Within GGA-PBE, rutile FeF2 [P42/mnm, tetragonal] (uniaxial strain ∥ [100]: +2%, transverse dimensions constant) is found to have a mean nearest-neighbour (NN) spacing of 2.009 Å, a shortest bond length from F to its first coordination sphere of 2.009 Å and a distance from fluorine to the furthest atom in its first coordination sphere of 2.161 Å.